DFT results

Calculations on monoclinic SrGa$_4$O$_7$ in #15 (+1.5% uniaxial strain along [010], other dimensions held) with DFT-r2SCAN yield an energy relative to the unstrained cell of 1.601 meV/atom and a uniaxial stress, positive in tension of 2.401 GPa.

Calculations on rhombohedral Cd$_4$SSe$_2$Te in #160 (-1% biaxial strain in the (10-10) plane) with DFT-r2SCAN yield an energy relative to the unstrained cell of 1.277 meV/atom and a mean in-plane stress, positive in tension of -0.699 GPa.

Calculations on As2OSeS in P1 (-2.4% biaxial strain in the (010) plane) with r2SCAN+D3(BJ) yield an energy relative to the unstrained cell of 3.126 meV/atom and a mean in-plane stress, positive in tension of -1.040 GPa.

Calculations on HfO2 in Pca21 (-0.5% uniaxial strain along [100]) with DFT-PBEsol yield an energy relative to the unstrained cell of 0.280 meV/atom and a uniaxial stress, positive in tension of -1.632 GPa.

Calculations on cubic antiperovskite Ca$_3$GeO in #221 (+1.5% uniaxial strain along [001]) with DFT (LDA) yield an energy relative to the unstrained cell of 1.636 meV/atom and a uniaxial stress, positive in tension of 1.874 GPa.

Calculations on B1 AlN (+2.4% shear strain between [110] and [001]) with MEAM (force field) yield an energy relative to the unstrained cell of 4.175 meV/atom and a shear stress of 6.525 GPa.

Calculations on tetragonal GeSe$_2$ in #122 (+3% biaxial strain in the (110) plane, other dimensions held) with PET-MAD-S 1.6 (machine-learned potential) yield an energy relative to the unstrained cell of 8.218 meV/atom and a mean in-plane stress, positive in tension of 1.475 GPa.

Calculations on orthorhombic AcAg$_2$BS$_4$ in #23 (-3.6% uniaxial strain along [100]) with DFT-r2SCAN yield an energy relative to the unstrained cell of 6.065 meV/atom and a uniaxial stress, positive in tension of -2.648 GPa.

Calculations on SnGeO2 in P4/nmm (+2% uniaxial strain along [100]) with rVV10 yield an energy relative to the unstrained cell of 0.130 meV/atom and a uniaxial stress, positive in tension of 0.131 GPa.

Calculations on InP (-1.5% biaxial strain in the (110) plane) with DFT (LDA) yield an energy relative to the unstrained cell of 4.754 meV/atom and a mean in-plane stress, positive in tension of -2.046 GPa.

Calculations on trigonal MgCd$_3$SeTe$_3$ in #156 (+1.5% uniaxial strain along [11-20], other dimensions held) with PET-MAD-S 1.6 (machine-learned potential) yield an energy relative to the unstrained cell of 1.260 meV/atom and a uniaxial stress, positive in tension of 0.819 GPa.

With MEAM (force field), we obtain for tetragonal NiCu$_2$ in #139 (-2.4% uniaxial strain along [110]) an energy relative to the unstrained cell of 1.958 meV/atom and a uniaxial stress, positive in tension of -2.216 GPa.